Computed values

PBE0-D3(BJ)//ωB97X-D3(BJ) gives the prereaction complex for the ligand exchange TaH(CH$_3$)$_3$Cl(g) + BH$_3$(g) → TaH$_2$(CH$_3$)$_3$(g) + BH$_2$Cl(g) (singlet) (remark: not checked against measurements) an enthalpy change from the free reactants at 298 K of -197.3 kJ/mol.
rev-vdW-DF2 predicts that OH adsorbed on Al/Rh-terminated RhAl(110) precovered with 6.9 Al(CH3) per nm² (1.01 nm² cell) (remark: the surface itself rearranges; the layer rearranges into a higher form than its reference, and a lower one may exist; an adsorbed state may be short-lived) has a q$_{Bader}$(ads) of -0.85 e, an adsorption-induced work function change of 0.33 eV and a largest harmonic frequency of the adsorbed species of 3705 cm⁻¹.
DD-r2SCAN predicts that substitutional F on the O site next to substitutional Ta on the Hf site in HfZrO$_4$ (Pc, No. 7) (an ordered alloy, in its lowest form at each charge) (remark: the pair may not be bound; not checked against measurements) has a relaxation volume for q = +2, E$_F$ at the VBM of -1.6 Å^3, a relaxation volume ΔV$_{rel}$ of the +2 charge state, Fermi energy at the conduction band edge of 2.7 Å^3, a ∂E^f/∂ε$_{biax}$, (001) plane, tensile ε > 0, q = +2, E$_F$ = VBM of 13 meV/% and a formation energy change per unit tensile strain under [100] uniaxial stress, q = +2, E$_F$ at the valence band maximum of -53 meV/%.
r2SCAN+rVV10 gives Mo substituting for Si at the coincidence interface of Si-terminated CoSi2(111) with two sheets of graphene (substituting on the most compressed Si site, one solute atom per 1.10 nm², matched at 3:7 surface cells, rotated by 10.9°, graphene strained by 0.1% and 0.1%) (remark: not checked against measurements; an idealized interface, with no sites tried inside the graphene) an energy change on moving the solute from a substitutional site in bulk CoSi$_2$ to the segregation site of -0.20 eV.